Simulation summary

Calculations on Ta<sub>Hf</sub> in o-hafnia in Pca2<sub>1</sub> (total spin moment of 1 μB in the 0 charge state and 2 μB in the -1 charge state) with r2SCAN (remark: such values missed their lab check) yield a Franck–Condon energy E<sub>FC</sub> in final charge state 0, from the ground-state geometry of initial charge state -1 of 0.79 eV, a S (q = 0, from the q = -1 geometry) of 15, an effective vibrational energy ħΩ of the charge 0 state along the 0/-1 configuration coordinate of 44 meV, a Franck–Condon energy E<sub>FC</sub> in final charge state -1, from the ground-state geometry of initial charge state 0 of 0.67 eV, a S (q = -1, from the q = 0 geometry) of 13 and an effective vibrational energy ħΩ of the charge -1 state along the 0/-1 configuration coordinate of 41 meV.